Simulation summary

* C15H14O2 (P-1): r²SCAN+rVV10 hole effective mass at 2° from the b axis 2.7 m₀, hole eff. mass (4° from c) 22 m₀
* rubidium tetrafluoroferrate(III) (RbFeF4) (Pbcm): r²SCAN+U hole effective mass along the c axis 6.1 m₀, hole effective mass along the b axis 12 m₀, effective mass of holes in the a direction 32 m₀
* CsIBr4 (C2/c): r²SCAN+rVV10 mh* (2° from c*) 1.5 m₀, hole effective mass at 2° from the a axis 7.2 m₀, hole effective mass along the b axis 14 m₀
* C15H18FeLiN (P-1): r²SCAN+rVV10 effective mass of holes in the [111] direction 33 m₀
* Na2BaMn(PO4)2 (P-3m1): r²SCAN+U mh (∥ ab) 4.0 m₀
* C6H5BrN2O (P21/c): r²SCAN+rVV10 hole mass mh at 25 degrees from [101] 3.3 m₀, effective mass of holes in the [10−1] direction 3.8 m₀, hole effective mass along the b axis 7.5 m₀
* KVS2O8 (R-3): r²SCAN+U mh (∥ ab) 4.1 m₀
* MnTl3Rb3Cl8 (R-3m): r²SCAN+U+rVV10 mh (∥ ab) 21 m₀, hole effective mass along the c axis 6.6 m₀
* NbNaKCl6 (P-31c): r²SCAN+rVV10 mh (∥ ab) 6.1 m₀, hole effective mass along the c axis 8.7 m₀
* V2Ir2GeSi (Pm): r2SCAN hole mass mh at 2 degrees from [101] 0.93 m₀, hole mass mh (⊥ to that direction) 0.98 m₀
* Ag2KF3 (Cmc2_1): r2SCAN hole effective mass along the c axis 2.5 m₀, hole effective mass along the b axis 3.8 m₀, effective mass of holes in the a direction 17 m₀
* C14H19IN2 (P-1): r²SCAN+rVV10 effective hole mass at 16 degrees from the direction perpendicular to the a–c plane 15 m₀, hole effective mass at 20° from the a axis 25 m₀, hole eff. mass (21° from c) 34 m₀
* ScPdYSe3 (Cmcm): r2SCAN hole effective mass along the c axis 0.27 m₀, hole effective mass along the b axis 2.1 m₀, effective mass of holes in the a direction 2.4 m₀
* Co3P6O20 (C222_1): r²SCAN+U effective mass of holes in the a direction 4.2 m₀, hole effective mass along the b axis 6.8 m₀, hole effective mass along the c axis 7.0 m₀
* NiMg6CaO8 (P4/mmm): r²SCAN+U mh (∥ ab) 3.9 m₀, hole effective mass along the c axis 22 m₀
* In2GdNaBr6 (C2): r²SCAN+rVV10 hole mass mh at 3 degrees from [101] 1.7 m₀, hole mass mh at 4 degrees from [10−1] 14 m₀, hole effective mass along the b axis 18 m₀
* Mn2Mg3Si4O14 (C2/c): r²SCAN+U hole mass mh at 13 degrees from [10−1] 16 m₀, hole mass mh at 21 degrees from [101] 27 m₀, hole effective mass along the b axis 49 m₀
* C8H5NO (P21/c): r²SCAN+rVV10 hole effective mass along the b axis 5.0 m₀, valence-band hole effective mass at an angle of 26° to the reciprocal axis a* 8.2 m₀, hole mass mh at 7 degrees from [10−1] 23 m₀
* strontium orthogermanate (Sr2GeO4) (Fddd): r2SCAN hole effective mass along the b axis 2.8 m₀, effective mass of holes in the a direction 2.8 m₀, hole effective mass along the c axis 3.5 m₀
* PuLiOTe (P4/nmm): r2SCAN mh (∥ ab) 5.4 m₀, hole effective mass along the c axis 7.8 m₀
* Ta3SeCl7 (P3m1): r²SCAN+rVV10 mh (∥ ab) 7.6 m₀, hole effective mass along the c axis 10 m₀
* TiMnNaS3 (P-1): r2SCAN hole effective mass at 13° from the b axis 3.6 m₀, hole eff. mass (7° from c) 5.8 m₀
* W3ZrK2O12 (R-3m): r2SCAN mh (∥ ab) 4.4 m₀, hole effective mass along the c axis 1.6 m₀
* Hf15CaO31 (P1): r2SCAN hole mass mh at 8 degrees from [110] 1.7 m₀, mh* (7° from c*) 6.2 m₀, hole mass mh at 3 degrees from [1−10] 14 m₀
* W3Sr5O14 (Cc): r2SCAN hole effective mass along the b axis 2.7 m₀, effective mass of holes in the a direction 3.0 m₀, hole effective mass along the c axis 22 m₀
* NiSrF6 (R-3m): r²SCAN+U mh (∥ ab) 2.5 m₀, hole effective mass along the c axis 11 m₀
* RbMgScCl6 (P-31c): r²SCAN+rVV10 mh (∥ ab) 3.6 m₀, hole effective mass along the c axis 41 m₀
* Co3TeO6 (C2/c): r²SCAN+U mh* normal to the bc plane 7.0 m₀, hole effective mass along the b axis 10 m₀, hole effective mass along the c axis 27 m₀
* AuKSe5 (Ibam): r²SCAN+rVV10 hole effective mass along the c axis 1.6 m₀, hole effective mass along the b axis 1.7 m₀, effective mass of holes in the a direction 4.1 m₀
* Th3CeS8 (I4/mmm): r2SCAN mh (∥ ab) 0.71 m₀, hole effective mass along the c axis 0.81 m₀
* NaFeF3 (Pnma): r²SCAN+U hole effective mass along the b axis 42 m₀
* K2SiH5F (I4mm): r2SCAN mh (∥ ab) 1.1 m₀, hole effective mass along the c axis 2.6 m₀